Calculated properties

According to DFT-HSE06, the (10-11) surface plane of rhombohedral Sr7Hf(BO3)6 (R-3) (Sr-terminated, with O beneath, from the bulk band edges) has a conduction band minimum below the vacuum level of -0.40 eV.
At the DD-RSH-CAM level, a substitutional S impurity at the As site in monoclinic AuGeAs (C2) shows a (+/0) charge transition level above the VBM of 0.26 eV and a donor ionization energy (+/0) of 0.00 eV.
At the DFT-HSE06 level, the complex formed by an O-on-N antisite and an O-on-N antisite in sinoite (disilicon dinitride oxide) (remark: the host may rearrange around O_N–O_N(0)) shows a metastable (+/0) charge transition level above the VBM of 2.68 eV and a metastable donor ionization energy (+/0) of 3.92 eV.
At the r2SCAN+rVV10 with HSE06 band edges level, a substitutional F impurity at the Se site in cubic ordered ZnTe0.25Se0.75 (P-43m) shows a ZPL (e⁻ capture at q = 0) of 1.08 eV, a reorganization energy for electron capture by the q = 0 defect of 0.91 eV, a mean phonon energy Eph for capture of an electron by the 0 charge state of 17 meV, a Huang–Rhys factor (lower bound) for electron capture in the 0 charge state of 53.0 and a classical electron capture barrier ΔEb (initial charge 0) of 0.01 eV.